DFT results

monoclinic BeCdHgTe3 (Cm, monoclinic)
functional: r2SCAN
wavenumber of the lowest-lying optical phonon at the Brillouin zone centre (negative if imaginary): 28.64 cm^-1
lattice thermal conductivity (κxx + κyy + κzz)/3 at 300 K: 1.936 W/m·K
direction-averaged lattice contribution to the thermal conductivity at 300 K with every element isotopically pure: 1.950 W/m·K

tetragonal Au2AgPdIn2 (P-4m2, tetragonal)
functional: optB88-vdW
computed bandgap: 0.00 eV

monoclinic Sc3AsS2Se4 (Cm, monoclinic)
functional: r²SCAN+D3(BJ)
mean atomic volume: 22.7 Å³ per atom

tetragonal TaRh (P4/mmm, tetragonal), constrained to the TaPt lattice
functional: LDA
remark: without LO-TO splitting
highest phonon wavenumber at q = 0 (without LO–TO splitting): 178 cm^-1